Relaxed structures from a DFT study of Ti on Hf's site next to a vacancy of Si in HfSiO4 (I41/amd)

They can include metastable forms and reference structures, such as a clean host or a free molecule. Learned potentials proposed many of the starting structures, and made any amorphous part.

A periodic cell (Hf29O120Si29Ti, charge -1, net moment 1 μB), relaxed in HSE06:
179
Lattice="9.8859 3.2953 8.9375 3.2953 -9.8859 -8.9375 -3.2953 9.8859 -8.9375" pbc="T T T"
O 0.003 1.231 -15.997
Si 0.002 0.029 -14.91
O 1.214 -3.288 -14.526
O 1.227 0.022 -13.84
Hf 3.296 0.145 -13.408
Si 0.002 3.273 -13.408
O 3.306 2.116 -12.99
O 0.012 2.069 -12.315
O 0 4.49 -12.335
Si 3.292 3.332 -11.904
O 2.102 -0.054 -11.56
O 4.488 -0.052 -11.558
O -2.082 6.589 -11.492
O 2.008 -3.291 -10.827
O 4.581 -3.301 -10.827
O 2.08 3.294 -10.836
O 4.509 3.302 -10.844
Si 3.295 -6.527 -10.445
Si 3.294 -0.064 -10.445
Hf -0.012 3.289 -10.431
Hf 6.59 3.295 -10.433
O 6.603 -1.191 -10.024
O 0.015 1.216 -10.003
O 6.573 1.22 -10.018
O -0.002 5.369 -10.042
Ti 3.295 -3.296 -9.652
O 3.299 -7.769 -9.401
O 3.294 -5.323 -9.374
O 3.296 -1.269 -9.374
O 3.29 1.177 -9.401
O 3.302 5.359 -9.353
Si 0 6.59 -8.993
Hf 3.297 -9.848 -8.932
Si 0.002 -0.006 -8.939
Si 6.584 0.009 -8.939
Hf 3.292 3.257 -8.932
O 1.209 -3.309 -8.519
O 5.381 -3.283 -8.519
O 1.206 3.304 -8.504
O 5.378 3.289 -8.528
O 7.802 3.301 -8.528
O 5.383 -6.571 -7.858
O 1.207 -0.02 -7.858
O 5.38 0.004 -7.859
O 7.799 0.014 -7.865
O -1.212 6.596 -7.913
O 1.211 6.585 -7.913
Hf 3.29 -6.503 -7.451
Si 6.561 -3.273 -7.451
Hf 3.299 -0.088 -7.451
Si 6.59 3.295 -7.451
Hf 3.315 6.577 -7.45
Si -0.007 3.287 -7.43
O 3.292 2.063 -7.059
O 9.885 2.1 -7.037
O 3.295 4.49 -7.037
O 3.297 -4.605 -6.867
O 3.293 -1.986 -6.867
O 6.591 -4.483 -6.357
O 6.592 -2.068 -6.353
O -0.012 2.051 -6.373
O 6.601 2.086 -6.373
O 6.579 4.504 -6.373
O -0.001 4.47 -6.298
O 0.001 8.71 -6.298
Hf 0 6.59 -6.101
Hf 6.58 -6.535 -5.977
Si 3.295 -3.296 -5.974
Si 3.292 3.266 -5.973
Hf 6.586 0.004 -5.949
Hf 6.595 6.586 -5.949
O 2.081 6.583 -5.589
O 4.527 -6.644 -5.521
O 8.68 0.006 -5.55
O 2.062 0.052 -5.521
O 4.52 0.061 -5.522
O 8.66 6.529 -5.522
O 4.5 6.584 -5.55
O 2.083 -3.301 -4.856
O 4.507 -3.291 -4.856
O 8.68 -3.294 -4.88
O 2.068 3.273 -4.902
O 4.5 3.274 -4.889
O 8.68 3.316 -4.889
O 2.068 9.889 -4.894
Hf 6.575 -3.271 -4.468
Si 3.293 0.021 -4.47
Si 9.906 0.003 -4.475
Hf -0.001 3.15 -4.47
Hf 6.59 3.295 -4.473
Si 3.275 6.587 -4.475
O 6.586 -5.36 -4.05
O -0.012 1.178 -4.053
O -0.004 5.942 -4.064
O 0.002 7.236 -4.063
O 6.595 -1.2 -4.043
O 6.608 1.223 -4.045
O 6.572 5.367 -4.045
O 6.585 7.79 -4.043
O 9.898 -5.376 -3.398
O 3.295 -1.195 -3.398
O 9.893 -1.222 -3.419
O 3.283 1.225 -3.377
O 9.892 1.229 -3.423
O 3.289 5.361 -3.423
O 3.288 7.812 -3.419
Hf 3.295 -3.296 -3.018
Hf 9.875 -3.276 -2.985
Si 6.606 0.011 -2.965
Hf 3.303 3.314 -2.984
Hf 9.877 3.276 -2.984
Si 6.574 6.579 -2.965
Hf 3.305 9.866 -2.985
O 5.377 -3.295 -2.555
O 7.801 -3.302 -2.565
O 11.987 -3.244 -2.62
O 1.193 3.348 -2.622
O 5.379 3.289 -2.566
O 7.801 3.301 -2.566
O 5.379 9.892 -2.565
O 1.215 0.001 -1.899
O 5.379 0.009 -1.9
O 7.806 0.003 -1.886
O 5.374 6.587 -1.886
O 7.801 6.58 -1.9
Si 6.592 -3.307 -1.485
Hf 3.306 0.005 -1.494
Si 6.59 3.295 -1.488
Si 6.588 9.897 -1.485
Hf 9.952 -0.004 -1.434
Hf 3.229 6.594 -1.434
O 9.903 -4.516 -1.081
O 3.296 -2.075 -1.104
O 9.873 -2.106 -1.087
O 3.279 2.079 -1.065
O 9.872 2.096 -1.09
O 3.309 4.494 -1.09
O 6.596 -2.095 -0.408
O 6.584 2.084 -0.41
O 6.596 4.506 -0.41
O 6.584 8.685 -0.408
O 6.584 11.117 -0.415
Si 9.892 -3.305 -0.001
Hf 6.613 -0.006 0
Si 3.293 3.3 -0.001
Hf 6.567 6.596 0
O 2.088 -0.01 0.433
O 4.511 -0.017 0.431
O 8.669 6.607 0.431
O 8.656 -0.012 0.454
O 4.525 6.602 0.454
O 8.677 -3.31 1.073
O 11.096 -3.3 1.079
O 4.508 3.31 1.074
O 8.673 3.28 1.074
Si 3.302 0.007 1.507
Si 9.915 -0.023 1.487
Hf 6.59 3.295 1.489
Hf 6.57 9.899 1.487
O 6.584 -1.221 1.907
O 6.583 1.214 1.907
O 6.598 5.376 1.907
O 6.596 7.811 1.907
O 9.884 -1.228 2.585
O 3.307 1.244 2.564
O 9.885 1.187 2.581
Si 6.59 -0.004 2.976
Hf 9.896 3.239 2.961
Si 6.591 6.594 2.976
O 5.374 3.303 3.393
O 7.807 3.287 3.393
O 7.817 6.587 4.043
O 7.796 -0.002 4.058
Hf 9.901 -0.025 4.469
Si 6.59 3.295 4.466
O 9.89 2.064 4.887
O 6.578 2.08 5.539
Si 9.888 3.258 5.971
O 8.671 3.288 7.031

A periodic cell (Hf29O120Si29Ti, charge -3, net moment 1 μB), relaxed in HSE06:
179
Lattice="9.8859 3.2953 8.9375 3.2953 -9.8859 -8.9375 -3.2953 9.8859 -8.9375" pbc="T T T"
O -0.006 1.24 -15.994
Si -0.007 0.038 -14.907
O 1.175 -3.295 -14.505
O 1.202 0.054 -13.83
Hf 3.297 0.06 -13.417
Si -0.004 3.281 -13.413
O 3.299 -1.98 -13.206
O 3.315 2.12 -12.997
O -0.005 2.079 -12.32
O 0.001 4.498 -12.338
Si 3.303 3.32 -11.916
O 2.087 -0.002 -11.524
O 4.511 -0.001 -11.521
O -2.081 6.592 -11.485
O 2 -3.256 -10.892
O 4.586 -3.257 -10.894
O 2.086 3.298 -10.854
O 4.514 3.298 -10.842
Si 3.292 -6.537 -10.449
Si 3.299 -0.044 -10.442
Hf -0.009 3.285 -10.448
Hf 6.598 3.299 -10.43
O 6.609 -1.192 -10.02
O 0.004 1.202 -10.019
O 6.591 1.224 -10.009
O -0.002 5.364 -10.013
Ti 3.293 -3.287 -9.731
O 3.296 -7.758 -9.371
O 3.292 -5.308 -9.391
O 3.298 -1.266 -9.383
O 3.302 1.18 -9.379
O 3.308 5.355 -9.356
Hf 3.301 -9.843 -8.935
Si 6.595 0.007 -8.936
Hf 3.295 3.255 -8.941
Si 0 6.575 -8.921
O 1.211 3.23 -8.569
O 1.213 -3.298 -8.539
O 5.372 -3.294 -8.542
O 5.383 3.283 -8.526
O 7.805 3.305 -8.524
O 5.382 -6.582 -7.858
O 1.212 -0.016 -7.865
O 5.384 0.001 -7.86
O 7.806 0.009 -7.86
O -1.233 6.578 -7.882
O 1.233 6.567 -7.882
Hf 3.29 -6.498 -7.46
Si 6.545 -3.29 -7.461
Hf 3.296 -0.091 -7.451
Si -0.01 3.221 -7.504
Si 6.592 3.295 -7.449
Hf 3.277 6.576 -7.436
O 3.303 2.056 -7.058
O 9.878 2.109 -7.034
O 3.299 4.478 -7.049
O 3.296 -4.606 -6.853
O 3.302 -1.988 -6.859
O -0.004 4.459 -6.5
O 6.572 -4.499 -6.365
O 6.573 -2.08 -6.364
O -0.014 2.033 -6.419
O 6.602 2.084 -6.373
O 6.582 4.508 -6.376
O 0.003 8.665 -6.346
Hf 6.581 -6.57 -5.964
Si 3.297 -3.295 -5.961
Hf 6.591 -0.003 -5.956
Si 3.302 3.261 -5.975
Hf 6.587 6.599 -5.959
Hf 0.013 0.003 -5.938
Hf -0.002 6.458 -5.826
O 2.117 6.575 -5.568
O 4.522 -6.641 -5.523
O 2.079 0.042 -5.521
O 8.66 0 -5.539
O 4.529 0.05 -5.515
O 8.654 6.538 -5.524
O 4.516 6.582 -5.54
O 8.657 -3.295 -4.897
O 2.097 3.265 -4.9
O 4.517 3.274 -4.899
O 8.664 3.32 -4.893
O 2.097 9.925 -4.887
O 2.087 -3.295 -4.843
O 4.507 -3.292 -4.843
Hf 6.574 -3.281 -4.47
Si 3.301 0.013 -4.463
Si 9.884 0.001 -4.459
Hf 6.586 3.297 -4.469
Hf -0.004 3.405 -4.504
Si 3.294 6.584 -4.458
O -0.003 5.304 -4.226
O 6.596 -5.356 -4.051
O -0.01 1.203 -4.062
O 6.567 5.375 -4.051
O 6.579 7.804 -4.053
O 6.593 -1.205 -4.044
O 6.605 1.22 -4.043
O 9.88 -5.377 -3.395
O 3.296 -1.204 -3.385
O 9.853 -1.22 -3.402
O 3.302 1.214 -3.371
O 9.854 1.233 -3.415
O 3.324 5.363 -3.402
O 3.323 7.818 -3.414
Hf 3.296 -3.297 -2.982
Hf 9.896 -3.277 -2.99
Si 0.003 0.016 -2.979
Si 6.603 0.007 -2.966
Hf 3.274 3.305 -2.987
Hf 9.889 3.28 -2.984
Si 6.568 6.591 -2.978
Hf 3.299 9.871 -2.986
O 7.804 -3.302 -2.566
O 11.953 -3.287 -2.57
O 1.221 3.303 -2.571
O 5.373 3.284 -2.57
O 7.797 3.304 -2.568
O 5.38 9.901 -2.564
O 5.379 -3.295 -2.547
O 1.213 0.013 -1.893
O 5.378 -0.002 -1.901
O 7.8 0.003 -1.882
O 5.374 6.595 -1.89
O 7.796 6.593 -1.923
Si 6.599 -3.308 -1.482
Hf 3.3 -0.009 -1.481
Si 6.583 3.293 -1.494
Si 6.586 9.903 -1.481
Hf 9.948 -0.002 -1.443
Hf 3.228 6.591 -1.446
O 9.883 -4.518 -1.07
O 3.296 -2.093 -1.068
O 9.864 -2.099 -1.079
O 3.295 2.069 -1.059
O 9.868 2.091 -1.086
O 3.31 4.491 -1.081
O 6.602 -2.094 -0.408
O 6.581 2.082 -0.417
O 6.581 4.504 -0.419
O 6.579 8.684 -0.416
O 6.583 11.121 -0.412
Si 9.879 -3.3 0.001
Hf 6.614 -0.01 0.002
Si 3.294 3.292 0.001
Si 9.886 3.287 0
Hf 6.563 6.598 -0.013
O 2.089 -0.008 0.426
O 4.514 -0.018 0.423
O 8.659 6.533 0.365
O 4.515 6.592 0.45
O 8.66 0.003 0.457
O 8.669 -3.303 1.079
O 11.091 -3.292 1.075
O 4.508 3.299 1.078
O 8.666 3.282 1.067
Si 3.304 -0.022 1.506
Si 9.927 0.003 1.483
Hf 6.594 3.296 1.486
Hf 6.607 9.901 1.5
O 6.594 -1.214 1.91
O 6.59 1.216 1.899
O 6.585 5.373 1.897
O 6.589 7.801 1.89
O 9.9 -1.211 2.575
O 3.306 1.223 2.553
O 9.903 1.21 2.582
Si 6.602 0.005 2.977
Si 6.576 6.59 2.968
O 5.376 3.302 3.393
O 7.799 3.284 3.389
O 7.815 0.008 4.049
O 7.782 6.577 4.04
Hf 9.906 0.003 4.468
Si 6.59 3.297 4.468
O 9.891 2.075 4.905
O 6.597 2.087 5.547
O 8.677 3.308 7.04

A periodic cell (Hf29O120Si29Ti, charge -1, net moment 1 μB), relaxed in DD-r2SCAN (26.9% exact exchange):
179
Lattice="9.8282 3.2761 8.9057 3.2761 -9.8282 -8.9057 -3.2761 9.8282 -8.9057" pbc="T T T"
O 0.004 1.225 -15.935
Si 0.003 0.028 -14.856
O 1.209 -3.27 -14.47
O 1.222 0.018 -13.793
Hf 3.277 0.131 -13.357
Si 0.001 3.254 -13.359
O 3.287 2.095 -12.938
O 0.011 2.055 -12.274
O -0.001 4.465 -12.295
Si 3.272 3.307 -11.862
O 2.088 -0.058 -11.512
O 4.464 -0.056 -11.51
O -2.068 6.552 -11.448
O 2 -3.272 -10.792
O 4.552 -3.281 -10.792
O 2.065 3.273 -10.801
O 4.484 3.282 -10.809
Si 3.276 -6.486 -10.406
Si 3.276 -0.067 -10.406
Hf -0.013 3.27 -10.394
Hf 6.552 3.276 -10.395
O 6.564 -1.185 -9.984
O 0.015 1.211 -9.963
O 6.535 1.214 -9.979
O -0.002 5.337 -10.002
Ti 3.276 -3.276 -9.604
O 3.28 -7.724 -9.372
O 3.271 1.172 -9.372
O 3.275 -5.291 -9.337
O 3.277 -1.261 -9.337
O 3.281 5.326 -9.323
Si 0 6.552 -8.96
Hf 3.279 -9.791 -8.901
Si 0.002 -0.005 -8.906
Si 6.545 0.009 -8.907
Hf 3.272 3.238 -8.901
O 1.218 -3.288 -8.484
O 5.333 -3.264 -8.484
O 1.199 3.286 -8.47
O 5.345 3.27 -8.493
O 7.759 3.282 -8.493
O 1.206 6.546 -7.887
O -1.206 6.558 -7.887
O 5.35 -6.537 -7.833
O 1.201 -0.015 -7.833
O 5.347 0.006 -7.834
O 7.756 0.014 -7.84
Hf 3.272 -6.469 -7.425
Si 6.512 -3.255 -7.426
Hf 3.28 -0.083 -7.425
Si -0.009 3.269 -7.404
Si 6.552 3.276 -7.424
Hf 3.296 6.539 -7.424
O 3.271 2.051 -7.03
O 9.828 2.086 -7.008
O 3.276 4.466 -7.008
O 3.278 -4.579 -6.84
O 3.273 -1.974 -6.84
O -0.014 2.041 -6.351
O 6.563 2.072 -6.353
O 6.541 4.479 -6.353
O 6.547 -4.461 -6.339
O 6.548 -2.055 -6.336
O -0.003 4.449 -6.281
O 0.002 8.655 -6.281
Hf 0 6.552 -6.077
Hf 6.541 -6.501 -5.954
Si 3.276 -3.276 -5.952
Si 3.272 3.248 -5.951
Hf 6.548 0.004 -5.928
Hf 6.556 6.548 -5.928
O 2.066 6.545 -5.565
O 4.502 -6.608 -5.497
O 8.629 0.006 -5.526
O 2.05 0.055 -5.497
O 4.496 0.062 -5.498
O 4.475 6.546 -5.526
O 8.608 6.49 -5.498
O 8.626 -3.276 -4.866
O 2.054 3.257 -4.887
O 4.476 3.254 -4.875
O 8.628 3.297 -4.875
O 2.056 9.827 -4.881
O 2.07 -3.281 -4.842
O 4.482 -3.272 -4.842
Hf 6.536 -3.255 -4.453
Si 3.275 0.022 -4.454
Si 9.849 0.003 -4.459
Hf -0.002 3.145 -4.451
Hf 6.552 3.276 -4.457
Si 3.255 6.549 -4.459
O 6.547 -5.331 -4.033
O 6.558 -1.196 -4.025
O -0.012 1.18 -4.033
O 6.572 1.216 -4.027
O 6.532 5.335 -4.027
O -0.003 5.907 -4.042
O 0.002 7.197 -4.042
O 6.545 7.748 -4.025
O 9.841 -5.342 -3.39
O 3.277 -1.189 -3.389
O 9.834 -1.216 -3.41
O 3.264 1.22 -3.368
O 9.833 1.222 -3.414
O 3.27 5.329 -3.414
O 3.27 7.767 -3.41
Hf 3.276 -3.276 -3.007
Hf 9.817 -3.257 -2.973
Si 6.571 0.01 -2.954
Hf 3.284 3.295 -2.971
Hf 9.82 3.257 -2.971
Si 6.533 6.542 -2.954
Hf 3.287 9.808 -2.973
O 7.757 -3.285 -2.552
O 11.915 -3.22 -2.605
O 1.188 3.333 -2.607
O 5.346 3.269 -2.552
O 7.757 3.283 -2.552
O 5.347 9.837 -2.552
O 5.344 -3.277 -2.542
O 1.21 0.002 -1.896
O 5.349 0.009 -1.897
O 7.766 0.002 -1.883
O 5.338 6.55 -1.883
O 7.755 6.543 -1.897
Si 6.553 -3.288 -1.48
Hf 3.288 0.005 -1.488
Si 6.552 3.276 -1.482
Si 6.55 9.84 -1.48
Hf 9.898 -0.004 -1.432
Hf 3.205 6.556 -1.432
O 9.845 -4.491 -1.073
O 3.277 -2.061 -1.096
O 9.816 -2.091 -1.078
O 3.261 2.065 -1.057
O 9.815 2.083 -1.081
O 3.289 4.469 -1.081
O 6.558 -2.082 -0.411
O 6.548 2.07 -0.412
O 6.556 4.481 -0.412
O 6.545 8.633 -0.411
O 6.546 11.054 -0.417
Si 9.834 -3.285 -0.001
Hf 6.58 -0.006 0
Si 3.274 3.28 0
Hf 6.524 6.558 0
O 2.077 -0.011 0.436
O 4.49 -0.017 0.434
O 8.614 6.569 0.434
O 8.614 -0.011 0.455
O 4.49 6.562 0.455
O 8.624 -3.291 1.065
O 11.033 -3.283 1.071
O 4.483 3.288 1.067
O 8.62 3.264 1.067
Si 3.285 0.007 1.502
Si 9.868 -0.021 1.48
Hf 6.552 3.276 1.485
Hf 6.532 9.841 1.482
O 6.549 -1.216 1.903
O 6.547 1.208 1.905
O 6.557 5.344 1.905
O 6.555 7.767 1.903
O 9.832 -1.221 2.57
O 3.289 1.234 2.554
O 9.833 1.184 2.567
Si 6.554 -0.005 2.966
Hf 9.839 3.225 2.952
Si 6.55 6.557 2.966
O 5.341 3.283 3.386
O 7.763 3.269 3.386
O 7.754 0 4.039
O 7.772 6.553 4.025
Hf 9.844 -0.022 4.452
Si 6.552 3.276 4.451
O 9.832 2.055 4.873
O 6.539 2.066 5.516
Si 9.831 3.244 5.949
O 8.619 3.27 7.002

A periodic cell (Hf29O120Si29Ti, charge -3, net moment 1 μB), relaxed in DD-r2SCAN (26.9% exact exchange):
179
Lattice="9.8282 3.2761 8.9057 3.2761 -9.8282 -8.9057 -3.2761 9.8282 -8.9057" pbc="T T T"
O -0.004 1.236 -15.93
Si -0.006 0.039 -14.851
O 1.17 -3.271 -14.448
O 1.198 0.054 -13.781
Hf 3.279 0.059 -13.365
Si -0.004 3.263 -13.362
O 3.279 -1.976 -13.127
O 3.296 2.105 -12.944
O -0.006 2.067 -12.277
O 0 4.475 -12.296
Hf 0.003 -0.013 -11.875
Si 3.283 3.301 -11.871
O 2.073 0.001 -11.474
O 4.487 0.002 -11.472
O -2.068 6.555 -11.438
O 1.991 -3.231 -10.856
O 4.557 -3.232 -10.858
O 2.071 3.28 -10.817
O 4.489 3.279 -10.805
Si 3.272 -6.496 -10.409
Si 3.28 -0.042 -10.401
Hf -0.011 3.269 -10.408
Hf 6.559 3.281 -10.391
O 6.57 -1.185 -9.978
O 0.002 1.2 -9.976
O 6.554 1.22 -9.967
O -0.002 5.333 -9.97
Ti 3.274 -3.265 -9.685
O 3.273 -5.275 -9.355
O 3.277 -7.713 -9.339
O 3.278 -1.256 -9.346
O 3.282 1.178 -9.347
O 3.289 5.324 -9.324
Hf 3.283 -9.784 -8.901
Si 6.556 0.009 -8.902
Hf 3.274 3.239 -8.907
Si 0 6.538 -8.886
O 1.222 -3.276 -8.504
O 5.325 -3.274 -8.507
O 1.204 3.216 -8.531
O 5.35 3.266 -8.49
O 7.761 3.288 -8.487
O -1.228 6.543 -7.854
O 1.227 6.533 -7.855
O 5.349 -6.544 -7.832
O 1.206 -0.011 -7.838
O 5.351 0.005 -7.834
O 7.763 0.011 -7.833
Si -0.012 3.208 -7.474
Hf 3.271 -6.463 -7.433
Si 6.495 -3.27 -7.434
Hf 3.276 -0.084 -7.423
Si 6.554 3.278 -7.42
Hf 3.259 6.54 -7.406
O 3.283 2.044 -7.027
O 9.819 2.097 -7.002
O 3.279 4.456 -7.017
O 3.276 -4.578 -6.825
O 3.282 -1.974 -6.83
O -0.005 4.44 -6.476
O -0.015 2.024 -6.396
O 6.564 2.072 -6.352
O 6.543 4.485 -6.355
O 6.528 -4.474 -6.346
O 6.528 -2.065 -6.345
O 0.004 8.614 -6.317
Si 3.282 3.244 -5.951
Hf 6.542 -6.532 -5.942
Si 3.278 -3.274 -5.938
Hf 0.013 0.006 -5.915
Hf 6.552 -0.001 -5.933
Hf 6.549 6.562 -5.936
Hf -0.001 6.425 -5.798
O 4.497 -6.602 -5.496
O 2.066 0.045 -5.495
O 8.609 0.001 -5.513
O 4.504 0.052 -5.489
O 2.104 6.542 -5.542
O 4.492 6.545 -5.514
O 8.602 6.5 -5.498
O 8.603 -3.274 -4.882
O 2.083 3.245 -4.884
O 4.492 3.256 -4.884
O 8.613 3.304 -4.877
O 2.085 9.867 -4.871
O 2.074 -3.274 -4.828
O 4.481 -3.271 -4.827
Hf 6.534 -3.261 -4.452
Hf 6.548 3.28 -4.451
Hf -0.004 3.383 -4.483
Si 3.282 0.015 -4.444
Si 9.827 0.004 -4.441
Si 3.274 6.548 -4.44
O -0.003 5.274 -4.201
O 6.557 -5.323 -4.031
O 6.556 -1.199 -4.023
O -0.01 1.201 -4.041
O 6.568 1.216 -4.022
O 6.527 5.344 -4.03
O 6.539 7.762 -4.032
O 9.821 -5.342 -3.385
O 3.277 -1.197 -3.374
O 9.796 -1.213 -3.392
O 3.284 1.209 -3.36
O 9.794 1.229 -3.404
O 3.305 5.332 -3.392
O 3.306 7.776 -3.403
Hf 3.277 -3.276 -2.969
Hf 9.838 -3.256 -2.977
Si 0.004 0.018 -2.966
Si 6.567 0.008 -2.953
Hf 3.256 3.286 -2.974
Si 6.527 6.555 -2.965
Hf 3.28 9.816 -2.972
O 7.76 -3.282 -2.551
O 11.881 -3.269 -2.553
O 1.215 3.283 -2.554
O 5.34 3.266 -2.555
O 7.753 3.288 -2.552
O 5.347 -3.275 -2.532
O 5.347 9.846 -2.549
O 1.209 0.014 -1.888
O 5.348 -0.001 -1.895
O 7.759 0.004 -1.877
O 5.338 6.559 -1.884
O 7.75 6.557 -1.917
Si 6.561 -3.287 -1.474
Hf 3.283 -0.008 -1.472
Si 6.544 3.275 -1.487
Si 6.548 9.848 -1.474
Hf 9.894 0 -1.44
Hf 3.205 6.554 -1.443
O 9.824 -4.492 -1.06
O 3.277 -2.078 -1.058
O 9.807 -2.083 -1.07
O 9.811 2.08 -1.076
O 3.289 4.467 -1.071
O 3.278 2.055 -1.048
O 6.565 -2.078 -0.408
O 6.544 2.07 -0.416
O 6.542 4.482 -0.419
O 6.539 8.634 -0.416
O 6.544 11.06 -0.412
Si 9.822 -3.279 0.002
Hf 6.579 -0.008 0.005
Si 3.275 3.273 0.003
Si 9.828 3.271 0.003
Hf 6.52 6.561 -0.01
O 2.077 -0.01 0.432
O 4.492 -0.02 0.43
O 8.604 6.499 0.371
O 8.618 0.006 0.459
O 4.48 6.555 0.453
O 8.617 -3.282 1.073
O 11.027 -3.274 1.069
O 4.484 3.282 1.072
O 8.614 3.265 1.062
Si 3.287 -0.026 1.506
Si 9.881 0.005 1.478
Hf 6.555 3.278 1.483
Hf 6.568 9.845 1.498
O 6.56 -1.206 1.908
O 6.553 1.212 1.898
O 6.543 5.342 1.895
O 6.548 7.759 1.89
O 3.289 1.216 2.542
O 9.848 -1.203 2.562
O 9.851 1.207 2.569
Si 6.565 0.006 2.968
Si 6.536 6.553 2.96
O 5.343 3.283 3.387
O 7.755 3.267 3.383
O 7.773 0.011 4.033
O 7.737 6.539 4.024
Hf 9.849 0.006 4.453
Si 6.552 3.279 4.454
O 9.834 2.065 4.894
O 6.559 2.075 5.525
O 8.625 3.291 7.013

A periodic cell (Hf29O120Si29Ti, charge -1, net moment 1 μB), relaxed in r2SCAN:
179
Lattice="9.8719 3.2906 8.956 3.2906 -9.8719 -8.956 -3.2906 9.8719 -8.956" pbc="T T T"
O 0.004 1.233 -16.027
Si 0.003 0.028 -14.94
O 1.216 -3.284 -14.551
O 1.228 0.018 -13.868
Hf 3.292 0.133 -13.432
Si 0.001 3.268 -13.434
O 3.302 2.104 -13.014
O -0.001 4.488 -12.363
O 0.012 2.063 -12.341
Si 3.287 3.324 -11.929
O 2.095 -0.059 -11.58
O 4.486 -0.057 -11.578
O -2.075 6.581 -11.515
O 2.004 -3.286 -10.862
O 4.577 -3.296 -10.862
O 2.072 3.289 -10.861
O 4.507 3.297 -10.869
Si 3.29 -6.518 -10.465
Si 3.29 -0.064 -10.465
Hf -0.012 3.285 -10.452
Hf 6.581 3.29 -10.454
O -0.002 5.359 -10.059
O 6.593 -1.193 -10.042
O 0.016 1.218 -10.021
O 6.563 1.222 -10.037
Ti 3.29 -3.291 -9.661
O 3.295 -7.765 -9.425
O 3.289 -5.317 -9.387
O 3.292 -1.265 -9.387
O 3.286 1.183 -9.425
O 3.296 5.348 -9.373
Hf 3.294 -9.835 -8.951
Si 0.002 -0.005 -8.957
Si 6.574 0.009 -8.957
Hf 3.287 3.253 -8.951
Si 0 6.581 -9.008
O 1.222 -3.303 -8.537
O 5.358 -3.279 -8.537
O 1.207 3.301 -8.52
O 5.367 3.285 -8.543
O 7.795 3.296 -8.543
O 5.371 -6.565 -7.875
O 1.209 -0.016 -7.875
O 5.368 0.006 -7.877
O 7.792 0.014 -7.883
O -1.214 6.587 -7.928
O 1.214 6.575 -7.928
Hf 3.286 -6.497 -7.466
Si 6.543 -3.269 -7.469
Hf 3.295 -0.084 -7.466
Si 6.581 3.29 -7.466
Hf 3.31 6.568 -7.465
Si -0.009 3.283 -7.445
O 3.286 2.058 -7.071
O 9.871 2.092 -7.048
O 3.291 4.489 -7.049
O 3.292 -4.6 -6.883
O 3.288 -1.981 -6.883
O 6.575 -4.482 -6.374
O 6.577 -2.062 -6.37
O -0.013 2.047 -6.386
O 6.592 2.079 -6.388
O 6.57 4.501 -6.388
O -0.002 4.468 -6.313
O 0.002 8.694 -6.313
Hf 0 6.581 -6.107
Hf 6.57 -6.529 -5.988
Si 3.29 -3.291 -5.986
Hf 6.577 0.004 -5.961
Si 3.287 3.262 -5.984
Hf 6.585 6.577 -5.961
O 8.664 0.005 -5.559
O 2.074 6.574 -5.595
O 4.498 6.575 -5.559
O 4.524 -6.636 -5.53
O 2.056 0.054 -5.53
O 4.518 0.062 -5.53
O 8.644 6.519 -5.53
O 2.077 -3.295 -4.868
O 4.504 -3.287 -4.868
O 8.661 -3.291 -4.893
O 2.061 3.272 -4.912
O 4.498 3.268 -4.9
O 8.664 3.313 -4.9
O 2.063 9.871 -4.905
Hf 6.565 -3.269 -4.479
Si 3.289 0.022 -4.478
Si 9.89 0.003 -4.483
Hf -0.002 3.157 -4.476
Hf 6.581 3.29 -4.482
Si 3.271 6.578 -4.483
O 6.577 -5.352 -4.058
O -0.012 1.186 -4.058
O 6.601 1.224 -4.051
O 6.561 5.357 -4.051
O -0.003 5.923 -4.065
O 0.003 7.239 -4.065
O 6.587 -1.203 -4.049
O 6.575 7.784 -4.049
O 9.885 -5.364 -3.407
O 3.291 -1.198 -3.407
O 9.875 -1.223 -3.427
O 3.278 1.228 -3.385
O 9.874 1.23 -3.431
O 3.288 5.351 -3.431
O 3.287 7.804 -3.427
Hf 3.29 -3.291 -3.023
Hf 9.86 -3.271 -2.99
Si 6.598 0.01 -2.971
Hf 3.299 3.309 -2.988
Hf 9.863 3.272 -2.989
Si 6.563 6.57 -2.971
Hf 3.302 9.852 -2.99
O 5.365 -3.291 -2.559
O 7.793 -3.299 -2.568
O 11.966 -3.234 -2.622
O 1.195 3.349 -2.624
O 5.368 3.283 -2.568
O 7.794 3.298 -2.568
O 5.369 9.88 -2.568
O 1.218 0.001 -1.905
O 5.369 0.009 -1.906
O 7.8 0.002 -1.891
O 5.362 6.579 -1.891
O 7.793 6.572 -1.906
Si 6.582 -3.303 -1.488
Hf 3.302 0.005 -1.496
Si 6.581 3.29 -1.49
Si 6.58 9.883 -1.488
Hf 9.939 -0.004 -1.438
Hf 3.223 6.585 -1.438
O 9.889 -4.513 -1.081
O 3.292 -2.069 -1.103
O 9.86 -2.098 -1.086
O 3.274 2.072 -1.065
O 9.859 2.09 -1.089
O 3.303 4.491 -1.089
O 6.587 -2.088 -0.412
O 6.576 2.077 -0.412
O 6.586 4.503 -0.412
O 6.575 8.669 -0.412
O 6.575 11.105 -0.417
Si 9.878 -3.3 -0.001
Hf 6.607 -0.006 0
Si 3.288 3.295 0
Hf 6.555 6.587 0
O 2.083 -0.011 0.436
O 4.51 -0.017 0.434
O 8.651 6.598 0.434
O 8.646 -0.011 0.457
O 4.515 6.592 0.457
O 8.66 -3.305 1.073
O 11.084 -3.298 1.08
O 4.505 3.304 1.075
O 8.657 3.277 1.075
Si 3.299 0.007 1.511
Si 9.91 -0.022 1.487
Hf 6.581 3.29 1.493
Hf 6.561 9.885 1.491
O 6.577 -1.223 1.913
O 6.574 1.215 1.914
O 6.588 5.365 1.914
O 6.585 7.804 1.913
O 9.876 -1.229 2.586
O 3.303 1.243 2.57
O 9.877 1.191 2.582
Si 6.582 -0.005 2.983
Hf 9.882 3.238 2.968
Si 6.58 6.586 2.983
O 5.362 3.298 3.403
O 7.8 3.283 3.403
O 7.791 0 4.063
O 7.808 6.582 4.051
Hf 9.888 -0.022 4.477
Si 6.581 3.29 4.475
O 9.876 2.061 4.898
O 6.568 2.073 5.549
Si 9.875 3.257 5.983
O 8.655 3.284 7.043
